Calculated properties

When the band of the N-C stretch of CH3 bonded to N (mixed with the C-C stretch of CH3 bonded to C; the lower in wavenumber of 2 such; 2 modes per cell) at the reacting site before the step O-H* + O-Hf(NEtMe)3* → (O)2Hf(NEtMe)2* + HNEtMe (earlier: Hf(NEtMe)4 binds at O-H and loses NEtMe as HNEtMe) on a-SiO<sub>2</sub> with 4.1 surface OH sites per nm² (simulation cell of 1.5 nm²) is calculated with r2SCAN+rVV10 (remark: one small patch, and a learned potential made the glass), the relative weight of the specified vibration in the band is 36 %.
When the band of the twist of NH2 bonded to two Mo (mixed with the rock of NH2 bonded to two Mo; wag of NH2 bonded to two Mo; the lower in wavenumber of 2 such; one mode per cell) at the reacting site after the step N2H4 → NH2* + NH2* (N2H4 dissociates at its N-N bond) on clean Mo(110) (simulation cell of 1.1 nm²) is calculated with r2SCAN+rVV10 (remark: the product may have lower forms), the relative weight of the specified vibration in the band is 36 %.
We ran r2SCAN+rVV10 on the band of the rock of CH3 bonded to Si (mixed with the antisymmetric Si-C stretch of CH3 bonded to Si; the lower in wavenumber of 2 such; 2 modes per cell) at the reacting site after the step SiMe3(NMe2) → SiMe3* + NMe2* on ZrO<sub>2</sub>(-111) (monoclinic, clean surface) (simulation cell of 1.3 nm²) (remark: the product may have lower forms) and found that its relative weight of the specified vibration in the band is 63 %.
When the band of the Hf-Cl stretch of Cl bonded to Hf (mixed with the antisymmetric Zn-O stretch of O bonded to Hf and three Zn; one mode per cell) at the reacting site after the step HfCl4 → HfCl3* + Cl* on pristine wurtzite ZnO(10-10) surface (simulation cell of 1.3 nm²) is calculated with r2SCAN+rVV10 (remark: the product may have lower forms; less sure, as it couples to atoms that were held), the relative weight of the specified vibration in the band is 75 %.